First-principles data

| Compound | Space group | System | Method | Result |
|---|---|---|---|---|
| (1 1 0) ScV2 surface | I4/mmm, no. 139 | 9.0 Å film | PBEsol+DMFT | largest lasting moment of a d shell in the paramagnet 0.698 μB; largest instantaneous moment of a d shell 2.127 μB; mass enhancement of the quasiparticles 1.423 |
| Ge2Si | Cm | Ga substituting for Si (site 2 of 4), 6.25% Ga | DFT-r2SCAN | theoretical widest gap near the Fermi level 0.418 eV; theoretical gap between filled and empty levels 0.000 eV |